Relaxed structures from a DFT study of CH adsorbed on Si-terminated NbSi2(10-12) precovered with 2.0 N per nm²

They can include metastable forms and reference structures, such as a clean host or a free molecule. Learned potentials proposed many of the starting structures, and made any amorphous part.

A slab (N3Nb27Si60), relaxed in rev-vdW-DF2 with the first 45 atoms held:
90
Lattice="14.3393 0 0 -4.658 10.7008 0 0 0 22.5" pbc="T T F"
Si 10.837 1.617 6
Si 6.56 2.243 6.037
Si -0.275 5.184 6
Si 9.787 5.81 6.037
Si 2.952 8.751 6
Si -1.325 9.377 6.037
Si 13.782 0.504 6.487
Si 2.67 4.071 6.487
Si 5.897 7.638 6.487
Nb 8.364 0.541 6.881
Si 4.105 1.081 6.863
Nb 11.592 4.108 6.881
Si 7.332 4.648 6.863
Nb 0.479 7.674 6.881
Si 10.559 8.215 6.863
Nb 0.284 2.986 7.313
Nb 3.511 6.553 7.313
Nb 6.738 10.12 7.313
Nb 1.702 0.082 7.744
Nb 4.929 3.648 7.744
Nb 8.156 7.215 7.744
Si 9.119 3.031 7.763
Si -1.993 6.598 7.763
Si 1.234 10.165 7.763
Si 12.238 1.901 8.138
Si 1.126 5.468 8.138
Si 4.353 9.035 8.138
Si 6.803 2.023 8.588
Si 2.526 2.649 8.626
Si 10.03 5.59 8.588
Si 5.753 6.216 8.626
Si -1.082 9.157 8.588
Si 8.981 9.783 8.626
Si 9.748 0.911 9.076
Si -1.364 4.478 9.076
Si 1.863 8.045 9.076
Nb 4.331 0.947 9.47
Si 0.071 1.487 9.451
Nb 7.558 4.514 9.47
Si 3.298 5.054 9.451
Nb 10.785 8.081 9.47
Si 6.525 8.621 9.451
Nb 10.589 3.393 9.901
Nb -0.523 6.96 9.901
Nb 2.704 10.526 9.901
Nb 12.002 0.488 10.337
Si 5.093 3.428 10.311
Nb 0.89 4.055 10.337
Si 8.32 6.995 10.311
Nb 4.117 7.622 10.337
Si -2.792 10.562 10.311
Si 8.243 2.289 10.701
Si 11.47 5.856 10.701
Si 0.358 9.424 10.701
Si 2.76 2.422 11.156
Si 12.842 3.066 11.19
Si 5.987 5.989 11.156
Si 1.73 6.633 11.19
Si 9.214 9.556 11.156
Si 4.957 10.2 11.19
Si 5.72 1.266 11.676
Si 8.947 4.833 11.675
Si -2.165 8.4 11.676
Nb 0.35 1.331 12.056
Nb 3.577 4.897 12.056
Nb 6.804 8.464 12.056
Si 10.443 1.905 12.203
Si -0.669 5.472 12.203
Si 2.558 9.04 12.203
Nb 3.283 0.183 12.464
Nb 6.51 3.75 12.465
Nb 9.737 7.317 12.464
Nb 7.961 0.889 12.864
Nb 11.188 4.456 12.864
Nb 0.076 8.023 12.864
Si 12.398 0.15 13.057
Si 1.286 3.717 13.057
Si 4.513 7.284 13.057
N 1.516 0.165 13.409
N 4.744 3.731 13.409
N 7.971 7.298 13.409
Si 3.482 2.565 13.557
Si 12.769 2.552 13.573
Si 8.917 3.288 13.621
Si 1.656 6.119 13.573
Si 6.709 6.132 13.557
Si -2.195 6.855 13.621
Si 4.884 9.686 13.573
Si 9.936 9.699 13.557
Si 1.032 10.421 13.621

A slab (N3Nb27Si60), relaxed in rev-vdW-DF2 with the first 45 atoms held:
90
Lattice="14.3393 0 0 -4.658 10.7008 0 0 0 22.5" pbc="T T F"
Si 10.837 1.617 6
Si 6.56 2.243 6.037
Si -0.275 5.184 6
Si 9.787 5.81 6.037
Si 2.952 8.751 6
Si -1.325 9.377 6.037
Si 13.782 0.504 6.487
Si 2.67 4.071 6.487
Si 5.897 7.638 6.487
Nb 8.364 0.541 6.881
Si 4.105 1.081 6.863
Nb 11.592 4.108 6.881
Si 7.332 4.648 6.863
Nb 0.479 7.674 6.881
Si 10.559 8.215 6.863
Nb 0.284 2.986 7.313
Nb 3.511 6.553 7.313
Nb 6.738 10.12 7.313
Nb 1.702 0.082 7.744
Nb 4.929 3.648 7.744
Nb 8.156 7.215 7.744
Si 9.119 3.031 7.763
Si -1.993 6.598 7.763
Si 1.234 10.165 7.763
Si 12.238 1.901 8.138
Si 1.126 5.468 8.138
Si 4.353 9.035 8.138
Si 6.803 2.023 8.588
Si 2.526 2.649 8.626
Si 10.03 5.59 8.588
Si 5.753 6.216 8.626
Si -1.082 9.157 8.588
Si 8.981 9.783 8.626
Si 9.748 0.911 9.076
Si -1.364 4.478 9.076
Si 1.863 8.045 9.076
Nb 4.331 0.947 9.47
Si 0.071 1.487 9.451
Nb 7.558 4.514 9.47
Si 3.298 5.054 9.451
Nb 10.785 8.081 9.47
Si 6.525 8.621 9.451
Nb 10.589 3.393 9.901
Nb -0.523 6.96 9.901
Nb 2.704 10.526 9.901
Nb 12.011 0.479 10.314
Si 5.075 3.423 10.324
Nb 0.878 4.056 10.316
Si 8.335 7.005 10.316
Nb 4.121 7.637 10.338
Si -2.805 10.584 10.33
Si 8.209 2.297 10.695
Si 11.467 5.826 10.683
Si 0.355 9.437 10.711
Si 2.751 2.447 11.232
Si 12.81 3.037 11.176
Si 5.972 5.98 11.152
Si 1.729 6.609 11.161
Si 4.959 10.188 11.161
Si 9.24 9.596 11.252
Si -2.093 8.512 11.585
Si 5.712 1.335 11.697
Si 8.927 4.853 11.651
Nb 0.293 1.422 12.066
Si 10.388 1.813 12.117
Nb 3.533 4.938 12.071
Nb 6.822 8.487 12.079
Si -0.665 5.522 12.173
Si 2.592 9.049 12.195
Nb 3.384 0.222 12.392
Nb 6.587 3.753 12.401
Nb 9.737 7.331 12.55
Nb 7.967 0.871 12.837
Si 1.218 4.039 12.941
Nb 11.14 4.619 12.945
Nb 0.098 8.057 12.883
Si 12.223 0.419 12.999
Si 4.508 7.35 13.018
Si 4.2 2.616 13.235
Si -3.57 9.834 13.282
N 7.963 7.347 13.443
Si 6.712 6.109 13.49
Si 8.944 3.221 13.562
Si 2.054 6.563 13.587
Si 4.962 9.772 13.583
Si 1.048 10.447 13.6
Si 12.968 2.802 13.728
N 0.373 2.789 13.784
N 11.08 6.337 13.886
Si -2.3 7.791 13.965

A slab (N3Nb27Si60), relaxed in rev-vdW-DF2 with the first 45 atoms held:
90
Lattice="14.3393 0 0 -4.658 10.7008 0 0 0 22.5" pbc="T T F"
Si 10.837 1.617 6
Si 6.56 2.243 6.037
Si -0.275 5.184 6
Si 9.787 5.81 6.037
Si 2.952 8.751 6
Si -1.325 9.377 6.037
Si 13.782 0.504 6.487
Si 2.67 4.071 6.487
Si 5.897 7.638 6.487
Nb 8.364 0.541 6.881
Si 4.105 1.081 6.863
Nb 11.592 4.108 6.881
Si 7.332 4.648 6.863
Nb 0.479 7.674 6.881
Si 10.559 8.215 6.863
Nb 0.284 2.986 7.313
Nb 3.511 6.553 7.313
Nb 6.738 10.12 7.313
Nb 1.702 0.082 7.744
Nb 4.929 3.648 7.744
Nb 8.156 7.215 7.744
Si 9.119 3.031 7.763
Si -1.993 6.598 7.763
Si 1.234 10.165 7.763
Si 12.238 1.901 8.138
Si 1.126 5.468 8.138
Si 4.353 9.035 8.138
Si 6.803 2.023 8.588
Si 2.526 2.649 8.626
Si 10.03 5.59 8.588
Si 5.753 6.216 8.626
Si -1.082 9.157 8.588
Si 8.981 9.783 8.626
Si 9.748 0.911 9.076
Si -1.364 4.478 9.076
Si 1.863 8.045 9.076
Nb 4.331 0.947 9.47
Si 0.071 1.487 9.451
Nb 7.558 4.514 9.47
Si 3.298 5.054 9.451
Nb 10.785 8.081 9.47
Si 6.525 8.621 9.451
Nb 10.589 3.393 9.901
Nb -0.523 6.96 9.901
Nb 2.704 10.526 9.901
Si 5.069 3.434 10.328
Nb 0.901 4.048 10.306
Si 8.323 6.998 10.308
Nb 4.11 7.634 10.333
Si -2.782 10.571 10.321
Nb 12.003 0.49 10.352
Si 8.243 2.302 10.704
Si 11.453 5.858 10.687
Si 0.355 9.395 10.679
Si 2.785 2.442 11.232
Si 12.834 3.059 11.176
Si 5.952 5.971 11.153
Si 1.729 6.604 11.164
Si 9.224 9.571 11.169
Si 4.967 10.193 11.19
Si 5.792 1.355 11.587
Si 8.954 4.846 11.659
Si -2.182 8.422 11.653
Nb 0.368 1.37 12.065
Nb 3.508 4.926 12.06
Nb 6.805 8.444 12.079
Si 10.443 1.897 12.191
Si -0.658 5.416 12.192
Si 2.605 9.058 12.182
Nb 6.603 3.757 12.382
Nb 9.741 7.329 12.463
Nb 3.301 0.193 12.551
Nb 11.191 4.458 12.846
Nb 7.982 0.894 12.86
Nb 0.021 8.182 12.947
Si 1.119 3.869 12.96
Si 4.487 7.298 12.994
Si 12.419 0.135 13.091
Si 4.311 2.676 13.271
N 1.53 0.245 13.431
N 7.974 7.274 13.423
Si 6.721 6.074 13.491
Si 12.743 2.531 13.571
Si 8.936 3.296 13.595
Si 1.78 6.319 13.577
Si -2.185 6.798 13.572
Si 4.929 9.733 13.586
Si 9.964 9.73 13.558
N -0.043 9.9 13.903
Si 5.605 0.628 13.968

A slab (N3Nb27Si60), relaxed in rev-vdW-DF2 with the first 45 atoms held:
90
Lattice="14.3393 0 0 -4.658 10.7008 0 0 0 22.5" pbc="T T F"
Si 10.837 1.617 6
Si 6.56 2.243 6.037
Si -0.275 5.184 6
Si 9.787 5.81 6.037
Si 2.952 8.751 6
Si -1.325 9.377 6.037
Si 13.782 0.504 6.487
Si 2.67 4.071 6.487
Si 5.897 7.638 6.487
Nb 8.364 0.541 6.881
Si 4.105 1.081 6.863
Nb 11.592 4.108 6.881
Si 7.332 4.648 6.863
Nb 0.479 7.674 6.881
Si 10.559 8.215 6.863
Nb 0.284 2.986 7.313
Nb 3.511 6.553 7.313
Nb 6.738 10.12 7.313
Nb 1.702 0.082 7.744
Nb 4.929 3.648 7.744
Nb 8.156 7.215 7.744
Si 9.119 3.031 7.763
Si -1.993 6.598 7.763
Si 1.234 10.165 7.763
Si 12.238 1.901 8.138
Si 1.126 5.468 8.138
Si 4.353 9.035 8.138
Si 6.803 2.023 8.588
Si 2.526 2.649 8.626
Si 10.03 5.59 8.588
Si 5.753 6.216 8.626
Si -1.082 9.157 8.588
Si 8.981 9.783 8.626
Si 9.748 0.911 9.076
Si -1.364 4.478 9.076
Si 1.863 8.045 9.076
Nb 4.331 0.947 9.47
Si 0.071 1.487 9.451
Nb 7.558 4.514 9.47
Si 3.298 5.054 9.451
Nb 10.785 8.081 9.47
Si 6.525 8.621 9.451
Nb 10.589 3.393 9.901
Nb -0.523 6.96 9.901
Nb 2.704 10.526 9.901
Nb 12 0.493 10.334
Si 5.1 3.447 10.317
Nb 0.89 4.051 10.341
Si 8.301 6.988 10.321
Nb 4.115 7.626 10.303
Si -2.781 10.566 10.321
Si 8.236 2.295 10.694
Si 11.447 5.865 10.704
Si 0.358 9.399 10.684
Si 9.186 9.531 11.15
Si 2.762 2.426 11.187
Si 12.853 3.056 11.181
Si 5.979 6.026 11.219
Si 1.731 6.598 11.17
Si 4.944 10.166 11.157
Si 5.761 1.298 11.631
Si -2.185 8.399 11.649
Si 8.946 4.869 11.683
Nb 0.345 1.31 12.072
Nb 3.598 4.92 12.069
Nb 6.749 8.498 12.05
Si 10.462 1.909 12.18
Si -0.655 5.424 12.196
Si 2.563 9.056 12.194
Nb 9.814 7.304 12.39
Nb 6.495 3.812 12.489
Nb 3.302 0.146 12.571
Nb 11.188 4.42 12.847
Nb 7.992 0.92 12.881
Si 4.33 7.447 12.936
Nb 0.027 8.117 12.894
Si 12.369 0.172 13.02
Si 1.294 3.725 13.086
Si 7.501 6.197 13.19
N 1.49 0.178 13.431
N 4.752 3.775 13.444
Si 9.932 9.644 13.486
Si 3.471 2.612 13.619
Si 12.772 2.562 13.583
Si 8.912 3.321 13.615
Si 1.633 6.135 13.581
Si -2.198 6.766 13.567
Si 5.16 9.959 13.569
Si 5.874 0.053 13.887
N -0.181 9.789 14.002

A slab (CHN3Nb27Si60), relaxed in rev-vdW-DF2 with the first 45 atoms held:
92
Lattice="14.3393 0 0 -4.658 10.7008 0 0 0 22.5" pbc="T T F"
Si 10.837 1.617 6
Si 6.56 2.243 6.037
Si -0.275 5.184 6
Si 9.787 5.81 6.037
Si 2.952 8.751 6
Si -1.325 9.377 6.037
Si 13.782 0.504 6.487
Si 2.67 4.071 6.487
Si 5.897 7.638 6.487
Nb 8.364 0.541 6.881
Si 4.105 1.081 6.863
Nb 11.592 4.108 6.881
Si 7.332 4.648 6.863
Nb 0.479 7.674 6.881
Si 10.559 8.215 6.863
Nb 0.284 2.986 7.313
Nb 3.511 6.553 7.313
Nb 6.738 10.12 7.313
Nb 1.702 0.082 7.744
Nb 4.929 3.648 7.744
Nb 8.156 7.215 7.744
Si 9.119 3.031 7.763
Si -1.993 6.598 7.763
Si 1.234 10.165 7.763
Si 12.238 1.901 8.138
Si 1.126 5.468 8.138
Si 4.353 9.035 8.138
Si 6.803 2.023 8.588
Si 2.526 2.649 8.626
Si 10.03 5.59 8.588
Si 5.753 6.216 8.626
Si -1.082 9.157 8.588
Si 8.981 9.783 8.626
Si 9.748 0.911 9.076
Si -1.364 4.478 9.076
Si 1.863 8.045 9.076
Nb 4.331 0.947 9.47
Si 0.071 1.487 9.451
Nb 7.558 4.514 9.47
Si 3.298 5.054 9.451
Nb 10.785 8.081 9.47
Si 6.525 8.621 9.451
Nb 10.589 3.393 9.901
Nb -0.523 6.96 9.901
Nb 2.704 10.526 9.901
Nb 12.007 0.48 10.331
Si 5.077 3.424 10.319
Nb 0.877 4.064 10.316
Si 8.332 7.014 10.32
Nb 4.111 7.636 10.331
Si -2.815 10.584 10.335
Si 8.2 2.295 10.688
Si 11.468 5.823 10.688
Si 0.35 9.433 10.709
Si 5.985 5.995 11.129
Si 2.759 2.459 11.23
Si 12.827 3.061 11.172
Si 1.727 6.601 11.156
Si 9.244 9.591 11.239
Si 4.952 10.179 11.211
Si -2.093 8.517 11.584
Si 5.706 1.333 11.698
Si 8.916 4.851 11.662
Nb 0.299 1.429 12.085
Si 10.355 1.854 12.086
Nb 3.561 4.951 12.065
Nb 6.794 8.506 12.058
Si 2.514 9.051 12.128
Si -0.66 5.527 12.167
Nb 3.381 0.227 12.394
Nb 6.573 3.759 12.396
Nb 9.721 7.323 12.559
Nb 7.946 0.879 12.839
Si 1.276 4.078 12.934
Nb 0.09 8.046 12.877
Si 12.295 0.588 13.007
Nb 11.137 4.61 12.956
Si 4.458 7.463 13.02
Si 4.203 2.616 13.232
Si -3.57 9.835 13.292
Si 6.689 6.117 13.453
N 8.006 7.262 13.459
Si 8.93 3.213 13.584
Si 2.101 6.623 13.583
Si 1.045 10.443 13.616
Si 13.044 2.931 13.746
Si 4.986 9.845 13.714
N 0.435 2.848 13.797
N 11.087 6.338 13.879
C 6.84 9.921 13.916
Si -2.301 7.8 13.969
H 7.295 9.527 14.833

A slab (CHN3Nb27Si60), relaxed in rev-vdW-DF2 with the first 45 atoms held:
92
Lattice="14.3393 0 0 -4.658 10.7008 0 0 0 22.5" pbc="T T F"
Si 10.837 1.617 6
Si 6.56 2.243 6.037
Si -0.275 5.184 6
Si 9.787 5.81 6.037
Si 2.952 8.751 6
Si -1.325 9.377 6.037
Si 13.782 0.504 6.487
Si 2.67 4.071 6.487
Si 5.897 7.638 6.487
Nb 8.364 0.541 6.881
Si 4.105 1.081 6.863
Nb 11.592 4.108 6.881
Si 7.332 4.648 6.863
Nb 0.479 7.674 6.881
Si 10.559 8.215 6.863
Nb 0.284 2.986 7.313
Nb 3.511 6.553 7.313
Nb 6.738 10.12 7.313
Nb 1.702 0.082 7.744
Nb 4.929 3.648 7.744
Nb 8.156 7.215 7.744
Si 9.119 3.031 7.763
Si -1.993 6.598 7.763
Si 1.234 10.165 7.763
Si 12.238 1.901 8.138
Si 1.126 5.468 8.138
Si 4.353 9.035 8.138
Si 6.803 2.023 8.588
Si 2.526 2.649 8.626
Si 10.03 5.59 8.588
Si 5.753 6.216 8.626
Si -1.082 9.157 8.588
Si 8.981 9.783 8.626
Si 9.748 0.911 9.076
Si -1.364 4.478 9.076
Si 1.863 8.045 9.076
Nb 4.331 0.947 9.47
Si 0.071 1.487 9.451
Nb 7.558 4.514 9.47
Si 3.298 5.054 9.451
Nb 10.785 8.081 9.47
Si 6.525 8.621 9.451
Nb 10.589 3.393 9.901
Nb -0.523 6.96 9.901
Nb 2.704 10.526 9.901
Nb 12.01 0.482 10.332
Si 5.102 3.438 10.305
Nb 0.886 4.075 10.326
Si 8.327 7.014 10.321
Nb 4.11 7.629 10.343
Si -2.817 10.571 10.327
Si 8.218 2.288 10.682
Si 11.475 5.822 10.685
Si 0.355 9.43 10.703
Si 12.847 3.039 11.146
Si 6.001 6.019 11.15
Si 2.737 2.415 11.15
Si 1.73 6.6 11.154
Si 9.241 9.574 11.22
Si 4.94 10.187 11.213
Si -2.095 8.491 11.583
Si 5.713 1.28 11.666
Si 8.922 4.853 11.658
Nb 6.793 8.53 12.038
Nb 0.294 1.361 12.058
Si 10.39 1.895 12.141
Nb 3.569 4.88 12.074
Si 2.499 9.034 12.137
Si -0.594 5.512 12.216
Nb 3.369 0.191 12.388
Nb 6.486 3.776 12.469
Nb 9.73 7.323 12.555
Nb 7.939 0.906 12.848
Nb 0.095 8.033 12.862
Si 12.31 0.558 13.008
Si 1.247 3.801 12.952
Nb 11.134 4.615 12.951
Si 4.478 7.455 13.091
Si -3.576 9.813 13.273
N 4.731 3.72 13.448
N 8.004 7.282 13.428
Si 3.491 2.51 13.492
Si 6.659 6.193 13.544
Si -1.194 3.037 13.578
Si 8.91 3.243 13.599
Si 2.001 6.468 13.568
Si 1.053 10.43 13.618
Si 4.972 9.818 13.705
N 11.066 6.335 13.895
C 6.826 9.915 13.92
Si -2.289 7.771 13.965
H 7.281 9.49 14.824

A slab (CHN3Nb27Si60), relaxed in rev-vdW-DF2 with the first 45 atoms held:
92
Lattice="14.3393 0 0 -4.658 10.7008 0 0 0 22.5" pbc="T T F"
Si 10.837 1.617 6
Si 6.56 2.243 6.037
Si -0.275 5.184 6
Si 9.787 5.81 6.037
Si 2.952 8.751 6
Si -1.325 9.377 6.037
Si 13.782 0.504 6.487
Si 2.67 4.071 6.487
Si 5.897 7.638 6.487
Nb 8.364 0.541 6.881
Si 4.105 1.081 6.863
Nb 11.592 4.108 6.881
Si 7.332 4.648 6.863
Nb 0.479 7.674 6.881
Si 10.559 8.215 6.863
Nb 0.284 2.986 7.313
Nb 3.511 6.553 7.313
Nb 6.738 10.12 7.313
Nb 1.702 0.082 7.744
Nb 4.929 3.648 7.744
Nb 8.156 7.215 7.744
Si 9.119 3.031 7.763
Si -1.993 6.598 7.763
Si 1.234 10.165 7.763
Si 12.238 1.901 8.138
Si 1.126 5.468 8.138
Si 4.353 9.035 8.138
Si 6.803 2.023 8.588
Si 2.526 2.649 8.626
Si 10.03 5.59 8.588
Si 5.753 6.216 8.626
Si -1.082 9.157 8.588
Si 8.981 9.783 8.626
Si 9.748 0.911 9.076
Si -1.364 4.478 9.076
Si 1.863 8.045 9.076
Nb 4.331 0.947 9.47
Si 0.071 1.487 9.451
Nb 7.558 4.514 9.47
Si 3.298 5.054 9.451
Nb 10.785 8.081 9.47
Si 6.525 8.621 9.451
Nb 10.589 3.393 9.901
Nb -0.523 6.96 9.901
Nb 2.704 10.526 9.901
Nb 12.017 0.483 10.322
Si 5.074 3.432 10.341
Nb 0.871 4.061 10.321
Si 8.329 6.993 10.315
Nb 4.11 7.63 10.331
Si -2.803 10.591 10.329
Si 8.205 2.296 10.695
Si 11.459 5.824 10.677
Si 0.353 9.431 10.707
Si 2.748 2.46 11.242
Si 12.811 3.05 11.175
Si 5.968 5.999 11.204
Si 1.719 6.624 11.21
Si 9.257 9.594 11.226
Si 4.964 10.178 11.151
Si -2.103 8.514 11.585
Si 5.706 1.344 11.701
Si 8.906 4.867 11.67
Nb 0.278 1.412 12.072
Si 10.386 1.856 12.092
Nb 3.519 4.963 12.08
Si -0.714 5.514 12.118
Nb 6.824 8.48 12.07
Si 2.539 9.062 12.168
Nb 3.384 0.227 12.389
Nb 6.6 3.748 12.431
Nb 9.751 7.338 12.518
Nb 7.969 0.88 12.852
Si 1.175 4.066 12.948
Nb 11.135 4.622 12.945
Nb 0.07 8.058 12.884
Si 12.214 0.522 13.005
Si 4.516 7.649 12.952
Si 4.186 2.62 13.256
Si -3.574 9.853 13.287
Si 7.056 6.054 13.461
N 8.032 7.479 13.52
Si 8.951 3.198 13.588
Si 5.315 10.133 13.591
Si 1.047 10.459 13.623
Si 1.859 6.41 13.724
N 0.348 2.795 13.784
Si 12.947 2.844 13.758
C 3.707 6.341 13.931
N 11.068 6.338 13.889
Si -2.33 7.803 13.965
H 4.11 6.019 14.897

A slab (CHN3Nb27Si60), relaxed in rev-vdW-DF2 with the first 45 atoms held:
92
Lattice="14.3393 0 0 -4.658 10.7008 0 0 0 22.5" pbc="T T F"
Si 10.837 1.617 6
Si 6.56 2.243 6.037
Si -0.275 5.184 6
Si 9.787 5.81 6.037
Si 2.952 8.751 6
Si -1.325 9.377 6.037
Si 13.782 0.504 6.487
Si 2.67 4.071 6.487
Si 5.897 7.638 6.487
Nb 8.364 0.541 6.881
Si 4.105 1.081 6.863
Nb 11.592 4.108 6.881
Si 7.332 4.648 6.863
Nb 0.479 7.674 6.881
Si 10.559 8.215 6.863
Nb 0.284 2.986 7.313
Nb 3.511 6.553 7.313
Nb 6.738 10.12 7.313
Nb 1.702 0.082 7.744
Nb 4.929 3.648 7.744
Nb 8.156 7.215 7.744
Si 9.119 3.031 7.763
Si -1.993 6.598 7.763
Si 1.234 10.165 7.763
Si 12.238 1.901 8.138
Si 1.126 5.468 8.138
Si 4.353 9.035 8.138
Si 6.803 2.023 8.588
Si 2.526 2.649 8.626
Si 10.03 5.59 8.588
Si 5.753 6.216 8.626
Si -1.082 9.157 8.588
Si 8.981 9.783 8.626
Si 9.748 0.911 9.076
Si -1.364 4.478 9.076
Si 1.863 8.045 9.076
Nb 4.331 0.947 9.47
Si 0.071 1.487 9.451
Nb 7.558 4.514 9.47
Si 3.298 5.054 9.451
Nb 10.785 8.081 9.47
Si 6.525 8.621 9.451
Nb 10.589 3.393 9.901
Nb -0.523 6.96 9.901
Nb 2.704 10.526 9.901
Nb 12.013 0.472 10.312
Si 5.064 3.423 10.326
Nb 0.883 4.062 10.328
Si 8.33 7.003 10.315
Si -2.804 10.595 10.321
Nb 4.119 7.632 10.352
Si 8.208 2.296 10.698
Si 11.42 5.84 10.671
Si 0.36 9.449 10.717
Si 1.743 6.613 11.132
Si 2.737 2.44 11.225
Si 12.814 3.005 11.171
Si 5.976 5.976 11.153
Si 9.246 9.584 11.242
Si 4.96 10.187 11.165
Si -2.091 8.52 11.584
Si 5.711 1.328 11.695
Si 8.921 4.844 11.655
Si -0.761 5.425 12.046
Nb 0.294 1.397 12.074
Si 10.387 1.819 12.127
Nb 3.523 4.927 12.064
Nb 6.844 8.495 12.072
Si 2.589 9.066 12.177
Nb 3.372 0.223 12.389
Nb 6.582 3.747 12.405
Nb 9.746 7.324 12.54
Nb 7.959 0.866 12.838
Nb 11.13 4.607 12.935
Nb 0.095 8.03 12.875
Si 12.209 0.409 12.999
Si 4.592 7.359 13.018
Si 1.208 4.176 13.063
Si 4.198 2.622 13.218
Si -3.601 9.842 13.277
N 7.987 7.339 13.438
Si 6.721 6.113 13.49
Si 8.931 3.213 13.569
Si 2.046 6.557 13.562
Si 4.977 9.776 13.586
Si 1.034 10.442 13.597
N 0.384 2.802 13.726
Si 12.973 2.777 13.725
C 0.205 5.804 13.68
N 11.141 6.336 13.86
Si -2.33 7.846 13.973
H -0.325 5.618 14.623

A slab (CHN3Nb27Si60), relaxed in rev-vdW-DF2 with the first 45 atoms held:
92
Lattice="14.3393 0 0 -4.658 10.7008 0 0 0 22.5" pbc="T T F"
Si 10.837 1.617 6
Si 6.56 2.243 6.037
Si -0.275 5.184 6
Si 9.787 5.81 6.037
Si 2.952 8.751 6
Si -1.325 9.377 6.037
Si 13.782 0.504 6.487
Si 2.67 4.071 6.487
Si 5.897 7.638 6.487
Nb 8.364 0.541 6.881
Si 4.105 1.081 6.863
Nb 11.592 4.108 6.881
Si 7.332 4.648 6.863
Nb 0.479 7.674 6.881
Si 10.559 8.215 6.863
Nb 0.284 2.986 7.313
Nb 3.511 6.553 7.313
Nb 6.738 10.12 7.313
Nb 1.702 0.082 7.744
Nb 4.929 3.648 7.744
Nb 8.156 7.215 7.744
Si 9.119 3.031 7.763
Si -1.993 6.598 7.763
Si 1.234 10.165 7.763
Si 12.238 1.901 8.138
Si 1.126 5.468 8.138
Si 4.353 9.035 8.138
Si 6.803 2.023 8.588
Si 2.526 2.649 8.626
Si 10.03 5.59 8.588
Si 5.753 6.216 8.626
Si -1.082 9.157 8.588
Si 8.981 9.783 8.626
Si 9.748 0.911 9.076
Si -1.364 4.478 9.076
Si 1.863 8.045 9.076
Nb 4.331 0.947 9.47
Si 0.071 1.487 9.451
Nb 7.558 4.514 9.47
Si 3.298 5.054 9.451
Nb 10.785 8.081 9.47
Si 6.525 8.621 9.451
Nb 10.589 3.393 9.901
Nb -0.523 6.96 9.901
Nb 2.704 10.526 9.901
Nb 12.004 0.484 10.329
Si 5.107 3.429 10.313
Nb 0.876 4.067 10.324
Si 8.322 7.008 10.332
Nb 4.118 7.63 10.313
Si -2.827 10.575 10.343
Si 8.217 2.287 10.678
Si 11.462 5.843 10.717
Si 0.34 9.427 10.698
Si 1.725 6.59 11.142
Si 2.754 2.438 11.196
Si 12.829 3.068 11.178
Si 5.988 6.033 11.199
Si 4.934 10.179 11.203
Si 9.222 9.569 11.263
Si -2.117 8.48 11.594
Si 5.697 1.296 11.684
Si 8.928 4.884 11.676
Nb 0.285 1.414 12.079
Si 10.37 1.878 12.107
Nb 3.605 4.898 12.112
Nb 6.754 8.532 12.054
Si 2.497 9.04 12.141
Si -0.651 5.527 12.18
Nb 3.37 0.192 12.419
Nb 6.543 3.793 12.465
Nb 9.842 7.304 12.458
Nb 7.934 0.895 12.847
Si 1.299 3.998 12.937
Nb 0.077 8.04 12.866
Si 12.296 0.581 12.995
Nb 11.155 4.584 12.972
Si 4.348 7.593 12.959
Si 7.438 6.236 13.199
Si -3.633 9.8 13.296
Si 3.715 2.499 13.507
N 4.809 3.831 13.488
Si 8.921 3.235 13.608
Si 2.086 6.594 13.578
Si 1.051 10.43 13.627
Si 13.026 2.897 13.741
Si 5.02 9.897 13.73
N 0.419 2.8 13.815
N 11.032 6.314 13.919
C 6.876 9.893 13.916
Si -2.295 7.742 13.957
H 7.313 9.569 14.867
